Calculated properties

TlSc3(BO3)4 (R32) (at 600 K) was studied in r2SCAN, where its lattice contribution to the thermal conductivity parallel to a equals 2.1 W m⁻¹ K⁻¹, its lattice thermal conductivity along the b axis equals 2.1 W m⁻¹ K⁻¹ and its phonon thermal conductivity parallel to c equals 2.2 W m⁻¹ K⁻¹.
BaPdV2O8 (P-3) (at 300 K) was studied in r2SCAN, where its lattice contribution to the thermal conductivity parallel to a equals 2.8 W m⁻¹ K⁻¹, its lattice thermal conductivity along the b axis equals 2.8 W m⁻¹ K⁻¹ and its phonon thermal conductivity parallel to c equals 2.0 W m⁻¹ K⁻¹.
Within r2SCAN, SnGeSi2 (I-42d) (at 300 K) is found to have a lattice contribution to the thermal conductivity parallel to a of 57 W m⁻¹ K⁻¹, a lattice thermal conductivity along the b axis of 57 W m⁻¹ K⁻¹ and a phonon thermal conductivity parallel to c of 51 W m⁻¹ K⁻¹.
BaSr3Sn2 (Pmc21) (at 600 K) was studied in r2SCAN, where its κ_lat equals 0.49 W m⁻¹ K⁻¹, its κ_L (isotopically pure) equals 0.49 W m⁻¹ K⁻¹, its κ_L at 100 nm grain size equals 0.44 W m⁻¹ K⁻¹, its thermal diffusivity α (lattice only) equals 0.47 mm²/s, its C_V per unit volume equals 1.03 MJ/(m³ K) and its mode-heat-capacity-weighted average anharmonic linewidth as a percentage of frequency equals 4.7.
Within r2SCAN, SrAgF4 (I4/mcm) (at 300 K) is found to have a κ_lat of 3.3 W m⁻¹ K⁻¹, a κ_L (isotopically pure) of 3.3 W m⁻¹ K⁻¹, a κ_L at 100 nm grain size of 2.2 W m⁻¹ K⁻¹, a thermal diffusivity α (lattice only) of 1.4 mm²/s, a C_V per unit volume of 2.41 MJ/(m³ K) and a mode-heat-capacity-weighted average anharmonic linewidth as a percentage of frequency of 3.4.
Mg3VO4 (Cmmm) (at 600 K) was studied in r²SCAN+U, where its lattice contribution to the thermal conductivity parallel to a equals 14 W m⁻¹ K⁻¹, its lattice thermal conductivity along the b axis equals 12 W m⁻¹ K⁻¹ and its phonon thermal conductivity parallel to c equals 16 W m⁻¹ K⁻¹.
Within r2SCAN, La3SbO3 (C2/m) (at 600 K) is found to have a lattice contribution to the thermal conductivity parallel to a of 1.1 W m⁻¹ K⁻¹, a lattice thermal conductivity along the b axis of 1.9 W m⁻¹ K⁻¹ and a phonon thermal conductivity parallel to c of 1.1 W m⁻¹ K⁻¹.
MgBeTe2 (Pmn21) (at 300 K) was studied in r²SCAN+rVV10, where its κ_lat equals 14 W m⁻¹ K⁻¹, its κ_L (isotopically pure) equals 15 W m⁻¹ K⁻¹, its κ_L at 100 nm grain size equals 6.5 W m⁻¹ K⁻¹, its thermal diffusivity α (lattice only) equals 10 mm²/s, its C_V per unit volume equals 1.35 MJ/(m³ K) and its mode-heat-capacity-weighted average anharmonic linewidth as a percentage of frequency equals 0.63.
Within r²SCAN+U+rVV10, Rb3W2Cl9 (P63/mmc) (at 300 K) is found to have a lattice contribution to the thermal conductivity parallel to a of 0.41 W m⁻¹ K⁻¹, a lattice thermal conductivity along the b axis of 0.41 W m⁻¹ K⁻¹ and a phonon thermal conductivity parallel to c of 0.45 W m⁻¹ K⁻¹.
Within r2SCAN, actinium oxybromide (P4/nmm) (at 600 K) is found to have a lattice contribution to the thermal conductivity parallel to a of 3.1 W m⁻¹ K⁻¹, a lattice thermal conductivity along the b axis of 3.1 W m⁻¹ K⁻¹ and a phonon thermal conductivity parallel to c of 0.75 W m⁻¹ K⁻¹.
When SrO (Fm-3m) is measured, the thermal conductivity is 5 W/(m K) (cubic, 293 K). rock-salt SrO (Fm-3m) (at 300 K) was studied in r2SCAN, where its κ_lat equals 13 W m⁻¹ K⁻¹, its κ_L (isotopically pure) equals 13 W m⁻¹ K⁻¹, its κ_L at 100 nm grain size equals 6.5 W m⁻¹ K⁻¹, its thermal diffusivity α (lattice only) equals 6.1 mm²/s, its C_V per unit volume equals 2.17 MJ/(m³ K) and its mode-heat-capacity-weighted average anharmonic linewidth as a percentage of frequency equals 2.9.
Within r2SCAN, Li3Sr2C6O6N6F (P63/m) (at 600 K) is found to have a κ_lat of 1.3 W m⁻¹ K⁻¹, a κ_L (isotopically pure) of 1.4 W m⁻¹ K⁻¹, a κ_L at 100 nm grain size of 1.3 W m⁻¹ K⁻¹, a thermal diffusivity α (lattice only) of 0.41 mm²/s, a C_V per unit volume of 3.23 MJ/(m³ K) and a mode-heat-capacity-weighted average anharmonic linewidth as a percentage of frequency of 7.2.
Within r²SCAN+rVV10, Cs2LiRuCl6 (P-3m1) (at 300 K) is found to have a κ_lat of 1.0 W m⁻¹ K⁻¹, a κ_L (isotopically pure) of 1.0 W m⁻¹ K⁻¹, a κ_L at 100 nm grain size of 0.84 W m⁻¹ K⁻¹, a thermal diffusivity α (lattice only) of 0.67 mm²/s, a C_V per unit volume of 1.49 MJ/(m³ K) and a mode-heat-capacity-weighted average anharmonic linewidth as a percentage of frequency of 7.5.
La2OS2 (P21/c) (at 600 K) was studied in r2SCAN, where its lattice contribution to the thermal conductivity parallel to a equals 1.6 W m⁻¹ K⁻¹, its lattice thermal conductivity along the b axis equals 1.9 W m⁻¹ K⁻¹ and its phonon thermal conductivity parallel to c equals 1.8 W m⁻¹ K⁻¹.
MnAs2O4 (P42/mbc) (at 600 K) was studied in r²SCAN+U, where its κ_lat equals 2.0 W m⁻¹ K⁻¹, its κ_L (isotopically pure) equals 2.0 W m⁻¹ K⁻¹, its κ_L at 100 nm grain size equals 1.8 W m⁻¹ K⁻¹, its thermal diffusivity α (lattice only) equals 0.78 mm²/s, its C_V per unit volume equals 2.55 MJ/(m³ K) and its mode-heat-capacity-weighted average anharmonic linewidth as a percentage of frequency equals 6.1.
Within r2SCAN, LaSeF (P-6m2) (at 600 K) is found to have a κ_lat of 3.3 W m⁻¹ K⁻¹, a κ_L (isotopically pure) of 3.3 W m⁻¹ K⁻¹, a κ_L at 100 nm grain size of 2.7 W m⁻¹ K⁻¹, a thermal diffusivity α (lattice only) of 1.7 mm²/s, a C_V per unit volume of 1.90 MJ/(m³ K) and a mode-heat-capacity-weighted average anharmonic linewidth as a percentage of frequency of 3.0.
zinc orthoarsenite (P21/c) (at 300 K) was studied in r2SCAN, where its κ_lat equals 1.7 W m⁻¹ K⁻¹, its κ_L (isotopically pure) equals 1.7 W m⁻¹ K⁻¹, its κ_L at 100 nm grain size equals 1.3 W m⁻¹ K⁻¹, its thermal diffusivity α (lattice only) equals 0.81 mm²/s, its C_V per unit volume equals 2.09 MJ/(m³ K) and its mode-heat-capacity-weighted average anharmonic linewidth as a percentage of frequency equals 3.0.
When Cu2SiS3 (Cmc21) is measured, the thermal conductivity is 2.3 W/(m K) (high-temperature form, 300 K). Cu2SiS3 (Cmc21) (at 300 K) was studied in r2SCAN, where its κ_lat equals 6.0 W m⁻¹ K⁻¹, its κ_L (isotopically pure) equals 6.0 W m⁻¹ K⁻¹, its κ_L at 100 nm grain size equals 2.2 W m⁻¹ K⁻¹, its thermal diffusivity α (lattice only) equals 2.9 mm²/s, its C_V per unit volume equals 2.07 MJ/(m³ K) and its mode-heat-capacity-weighted average anharmonic linewidth as a percentage of frequency equals 3.0.
MgNb4O10 (P1) (at 300 K) was studied in r2SCAN, where its κ_lat equals 6.0 W m⁻¹ K⁻¹, its κ_L (isotopically pure) equals 6.0 W m⁻¹ K⁻¹, its κ_L at 100 nm grain size equals 3.9 W m⁻¹ K⁻¹, its thermal diffusivity α (lattice only) equals 2.3 mm²/s, its C_V per unit volume equals 2.63 MJ/(m³ K) and its mode-heat-capacity-weighted average anharmonic linewidth as a percentage of frequency equals 1.7.
Within r²SCAN+U, MgNi4O8 (R-3m) (at 600 K) is found to have a lattice contribution to the thermal conductivity parallel to a of 19 W m⁻¹ K⁻¹, a lattice thermal conductivity along the b axis of 19 W m⁻¹ K⁻¹ and a phonon thermal conductivity parallel to c of 4.2 W m⁻¹ K⁻¹.
Within r2SCAN, RbAu(IO3)4 (C2) (at 600 K) is found to have a lattice contribution to the thermal conductivity parallel to a of 0.78 W m⁻¹ K⁻¹, a lattice thermal conductivity along the b axis of 0.40 W m⁻¹ K⁻¹ and a phonon thermal conductivity parallel to c of 0.83 W m⁻¹ K⁻¹.
CaNiPt3O8 (R-3m) (at 300 K) was studied in r²SCAN+U, where its lattice contribution to the thermal conductivity parallel to a equals 31 W m⁻¹ K⁻¹, its lattice thermal conductivity along the b axis equals 31 W m⁻¹ K⁻¹ and its phonon thermal conductivity parallel to c equals 4.5 W m⁻¹ K⁻¹.
Pd25Ge9 (P-3) (at 300 K) was studied in r2SCAN (remark: metallic, and in good metals electrons carry most of the heat; the lattice part leaves out scattering by electrons, so may be too high), where its κ_lat equals 0.78 W m⁻¹ K⁻¹, its κ_L (isotopically pure) equals 0.78 W m⁻¹ K⁻¹, its κ_L at 100 nm grain size equals 0.76 W m⁻¹ K⁻¹, its thermal diffusivity α (lattice only) equals 0.29 mm²/s, its C_V per unit volume equals 2.67 MJ/(m³ K) and its mode-heat-capacity-weighted average anharmonic linewidth as a percentage of frequency equals 7.0.
Within r²SCAN+U, BaVAs2O8 (P21/c) (at 600 K) is found to have a κ_lat of 0.88 W m⁻¹ K⁻¹, a κ_L (isotopically pure) of 0.88 W m⁻¹ K⁻¹, a κ_L at 100 nm grain size of 0.85 W m⁻¹ K⁻¹, a thermal diffusivity α (lattice only) of 0.34 mm²/s, a C_V per unit volume of 2.63 MJ/(m³ K) and a mode-heat-capacity-weighted average anharmonic linewidth as a percentage of frequency of 7.0.